First-principles data

InAlP2 (P-4m2) with Sn on 12.5% of the Al sites (1.4×10²¹ cm⁻³) (ordered alloy, periodic array of neutral dopants, at the undoped r2SCAN lattice, site symmetry -42m) was studied in DFT-r2SCAN (remark: not checked against measurements), where its ⟨dNN⟩ around Sn equals 2.600 Å, its distance of Sn from the ideal lattice position equals 0.00 Å, its mag. moment/dopant equals 0.84 μB and its average bond length of the replaced host atom before doping equals 2.389 Å.